{"compound": "C14H12CaN2O10", "space_group": "No. 2", "method": "r²SCAN+rVV10", "electron effective mass me* along the a direction [m0]": 5.5}
{"compound": "Ga2BiOF7", "space_group": "No. 44", "method": "r²SCAN shifted to the HSE06 gap", "RI (long-wavelength limit)": 1.61, "clamped-ion dielectric permittivity ε(∞)": 2.58, "index of refraction at 589 nm": 1.63, "zero-frequency electronic birefringence Δn(0)": 0.026, "birefringence (λ = 589 nm)": 0.030, "Abbe number Vd": 44}
{"compound": "ZrCu2Bi2O4S2", "space_group": "No. 139", "method": "DFT-r2SCAN", "Vzz(Bi) [×10²¹ V/m²]": -11.5, "Bi quadrupolar asymmetry parameter ηQ": 0.00, "Bi quadrupolar coupling constant CQ (absolute value) [MHz]": 117, "max. NQR freq. (Bi) [MHz]": 19.6, "Vzz(Cu) [×10²¹ V/m²]": -0.89, "Cu quadrupolar asymmetry parameter ηQ": 0.00}
{"compound": "KRu(PO4)2", "space_group": "P-1", "method": "DFT-r2SCAN", "⟨V_Bader⟩(K) [Å^3]": 20.5, "⟨V_Bader⟩(Ru) [Å^3]": 9.6, "⟨V_Bader⟩(P) [Å^3]": 3.0, "⟨V_Bader⟩(O) [Å^3]": 15.7}
{"compound": "C30H46", "space_group": "P-1", "method": "DFT-r2SCAN", "r2SCAN Eg w/o SOC [eV]": 4.49}
{"compound": "Ir3MnNp2", "space_group": "No. 166", "method": "DFT-r2SCAN", "μ_0M_s [T]": 0.45, "spin polarization of the density of states at the Fermi level [%]": 20}
{"compound": "Sr4As2Te", "space_group": "No. 227", "method": "r²SCAN+rVV10", "mean atomic volume [Å3/atom]": 41.1}
{"compound": "URb2O2Se2", "space_group": "No. 12", "method": "r²SCAN+rVV10", "ΔE_hull [meV/atom]": 0.0, "atomisation energy per atom [eV atom⁻¹]": 4.93, "theoretical density [g/cm3]": 5.40, "E_form (SOC) [eV atom⁻¹]": -2.270}